- SrGeCO (P3m1): RPBE (remark: doubtful: it includes the strain energy of another functional's geometry) formation energy from the elements 0.16 eV/atom
- tantalum pentoxide (Ta₂O₅) (Pmm2): WC (remark: doubtful: it includes the strain energy of another functional's geometry) formation energy from the elements -2.82 eV/atom [observed: Ta2O5 (phase not stated): formation enthalpy = -2090.9 kJ/mol (298 K)]